DFT results

## 4H-silicon carbide (space group P63mc), Zr_{C}, polytype 4H, site C(k), defect charge +2, Zr off-site after relaxation
PBEsol (partly with r²SCAN force constants) + T-matrix results
remark: not checked against measurements; the defect's scattering is probably a little low; a weak resonance can come from the cell's size; from a small supercell, whose images affect the defect strongly
phonon frequency at the scattering resonance: 2.9 THz